Calculated properties

With r²SCAN+rVV10, we obtain for the reaction Ru(C5H5)* + H2 → RuH(C5H5)* + H* (with that H on an atom that held the fragment) on amorphous Al2O3 with 7.2 OH per nm² after RuCp2 chemisorption by O-H* + RuCp2 → O-Ru(C5H5)* + CpH (surface cell area 1.11 nm²) (remark: not checked against measurements; one patch of a glass that a learned potential made; the slab has a lower form) an ETS relative to the separated reactants of 0.82 eV and a reaction energy with the products still adsorbed, referenced to the separated reactants of 0.13 eV.